1. hydrogen interstitial in low-density a-InGaZnO4 with a density of 5.24 g cm⁻³, number of atoms: 168, sample index: 4: r²SCAN (remark: a learned potential made the glass; not checked against measurements; the RPA puts such levels lower in energy) level depth EC − ε(+1/-1) with each charge at its own most stable site (charge -1 limited to the hydride form) -0.89 eV, (+1/-1) charge transition level below the conduction band minimum, between the most stable site of each charge state -0.47 eV
2. C-type Sc2O3, vacancy-H pair (Vac_{O}–H_{i}), most favourable atomic arrangement for each defect charge: DD-r2SCAN (remark: not checked against measurements) relaxation volume of the defect with charge -1, electron chemical potential at the VBM 2.8 Å3, relaxation volume for q = -1, EF at the CBM 1.5 Å3, (dE_f/dε_∥)_min over orientations, (001) biaxial strain, tension positive, q = -1, EF = E_VBM -63 meV/%, maximum dE_f/dε over defect orientations for biaxial tensile strain in the (001) plane, q = -1, EF at the VBM -12 meV/%, strain sensitivity of the defect formation energy under [110] uniaxial tensile stress, signed minimum over orientations (q = -1, Fermi level at VBM) -38 meV/%, upper limit over orientations of the formation energy vs. tensile strain slope, uniaxial stress along [110], charge -1, Fermi energy at the valence band edge -2 meV/%
3. Si(111) with a full monolayer of atomic H in atop positions, ordered monolayer of the alkyne C10H18 (Si-H* + R-C≡CH → Si-CH=CHR*, R = octyl), 3.13 molecules per square nanometre, with 2 in the computational cell: optB88-vdW on rev-vdW-DF2 geometries (remark: not checked against measurements) per-molecule reaction energy ΔEr (from the uncoated surface and gaseous reactant, ΔEr < 0 favorable) -2.76 eV
4. a-SiCN:H with 39 at.% H (modeled as Si36N22C28H54), one HCl molecule, at the bottleneck in one periodic cell, closest contact 1.86 Å between H of the gas and H of the glass, opening centred 0.97 Å from the nearest atom of the undisturbed structure: r2SCAN on r2SCAN+rVV10 geometries (remark: not checked against measurements; the glass is a bond-switching model; for the intact gas, which may also react with the glass; the gas reacts beyond the saddle; one of the path's saddles is unconfirmed, so the barrier may be too low; the top is approximate, as no saddle converged) activation energy for permeation, from the gas phase to the top of the easiest path through the glass 0.95 eV, bottleneck energy of the easiest diffusion path through the glass, relative to the most stable site 1.06 eV
5. OH-terminated SiO2(101) (α-cristobalite, single silanols, 4.9 OH nm⁻²), etch step (*O)3SiCl + H2O(g) → (*O)2SiCl(OH) + *OH (H2O breaking the Si-O back bond), cell area 1.63 nm²: transition-state theory on RPBE//r2SCAN+rVV10 (remark: r2SCAN+rVV10 missed its lab check on barriers; a higher saddle may lie on the way) log base 10 of the number of barrier crossings per second per open site from the gas at 25 °C and 1 Torr -23.2, log base 10 of the number of barrier crossings per second per open site from the gas at 250 °C and 1 Torr -12.4, log base 10 of the number of barrier crossings per second per open site from the gas at 600 °C and 1 Torr -6.5, log10 of the forward rate constant (s⁻¹) at 25 °C, starting from the adsorbed reactant -17.4, log10 of the forward rate constant (s⁻¹) at 250 °C, starting from the adsorbed reactant -4.8, log10 of the forward rate constant (s⁻¹) at 600 °C, starting from the adsorbed reactant 1.9
6. the product complex of the gas-phase ligand exchange TiBr4 + Zn(C2H5)2 → Ti(C2H5)Br3 + Zn(C2H5)Br, singlet: ωB97X-D3(BJ) Zn–Br separation for the bond created by the reaction 2.42 angstrom, Mayer bond order of the Zn–Br bond formed in the reaction 0.57
7. CsCl-structured OsAl(110) dosed with 7.9 O atoms per nm² at random positions and annealed, configurational average (2 samples), supercell area A = 102 Å²: PBEsol+SOC + Boltzmann transport (remark: the same calculation in r2SCAN missed its lab check on pure metals; the bare face reconstructs in this cell) degree of diffuse electron scattering, 1 - p (0 when purely specular) 0.630, current-direction-averaged slope of film resistivity versus inverse thickness per surface, thick-film limit 7.32 μΩ cm nm, Δρ·d per surface, thick-film limit, I ∥ [001] 5.40 μΩ cm nm, Δρ·d per surface, thick-film limit, I ∥ [1-10] 9.23 μΩ cm nm
8. amorphous Al2O3 film surface with an areal OH density of 7.2/nm², bis(ethylcyclopentadienyl)ruthenium adsorbed on a full inhibitor layer of acetic acid (bound by AcOH + OH* → C2H3O2* + H2O; 5.4 per nm²), supercell area 1.11 nm², p_gas = 10 Pa: transition-state theory on ωB97M-V//r2SCAN+rVV10 (remark: not checked against measurements; crowded by its periodic images; one patch of a glass that a learned potential made; the reference layer relaxed to a lower form; the slab has a lower form; with estimated vibrations) log10(equilibrium coverage) of the molecularly adsorbed species at 250 °C, as a fraction of sites and with reactions neglected -6.4
9. Be + Fe system (two neutral atoms in free space), lowest-lying state found, measured from the free-atom dissociation limit: scalar-relativistic PBE0 (remark: not checked against measurements) interaction energy at a separation of 1.4 Å 2.439 eV, interaction energy at a separation of 1.5 Å 1.411 eV, interaction energy at a separation of 1.6 Å 0.785 eV, interaction energy at a separation of 1.8 Å -0.349 eV, interaction energy at a separation of 2 Å -0.746 eV
10. orthorhombic antipolar ZrO2 (space group No. 61, Pbca) containing magnesium on 3.12% of its cation sites and charge-balancing oxygen vacancies on 1.56% of its O sites, film constrained in plane to the (111) net of the polar phase, biaxially strained by -1%, own lowest-energy orientation, alloy modeled by one Zr31MgO63 SQS: GGA-PBEsol (remark: not checked against measurements) smallest pseudocubic lattice constant 5.014 angstrom, intermediate pseudocubic lattice constant 5.065 angstrom, longest edge of the pseudocubic cell 5.229 angstrom
11. amorphous In-Ga-Zn-O (In:Ga:Zn = 1:2:1), O atom (bonded to 1 In, 1 Ga and 1 Zn at 1.83 to 2.07 Å), sample 1, generated by quenching, no defect introduced: HSE06 on r2SCAN geometries (remark: such values missed their lab check; a learned potential made the glass) electric quadrupole coupling constant C_Q of the O-17 nucleus 4.63 MHz
12. O-terminated TiN(111) with 1 ML O on the sites of the next N layer and H on 1/3 of the O atoms, reaction O-H* + MoCp2H2 → O-MoH2(C5H5)* + CpH (MoCp2H2 = bis(cyclopentadienyl)dihydridomolybdenum), surface cell area 0.93 nm²: rev-vdW-DF2//r2SCAN+rVV10 (remark: r2SCAN+rVV10 missed its lab check on barriers; a higher saddle may lie on the way; a lower path may exist) transition-state energy relative to the adsorbed state 2.41 eV, TS energy relative to separated reactants 1.43 eV
13. gaseous AsH2(OEt), name: ethoxyarsine: B2GP-PLYP-D3(BJ)//ωB97X-D3(BJ) (remark: not checked against measurements) vertical IE 10.08 eV, adiabatic ionization potential 8.98 eV
14. the reaction C2H5* → CH3CH* + H* on Al/Co-terminated CoAl(110): rev-vdW-DF2 C–H distance in the transition state, breaking bond 1.65 angstrom, modulus of the imaginary harmonic frequency of the transition structure on a rigid slab 685 1/cm, net QTAIM charge on the adsorbate in the transition state -0.63 e, change in forward activation energy on including zero-point energy -0.10 eV
15. the reaction H2* → 2 H* on Al-terminated θ-CuAl2(001) precovered with 2.7 (Cp) per nm², 1.83 nm² cell: harmonic transition-state theory on optB88-vdW//rev-vdW-DF2 (remark: the same calculation in rev-vdW-DF2 missed its lab check on clean surfaces' barriers) log₁₀ of the forward rate constant kf (s⁻¹) at 200 °C -0.1, log₁₀ of the forward rate constant kf (s⁻¹) at 300 °C 1.7, log₁₀ of the forward rate constant kf (s⁻¹) at 400 °C 3.0, log10(k_rev/s⁻¹) at 300 °C, per site at unit coverages 4.2, log10 of the reactive sticking probability at 300 °C, assuming no blocking by the layer -10.3
16. amorphous In2O3: r²SCAN (remark: a learned potential made the glass) share of linked metal-oxygen polyhedra that share a corner 68 %, share of linked metal-oxygen polyhedra that share an edge 31 %, share of linked metal-oxygen polyhedra that share a face 1 %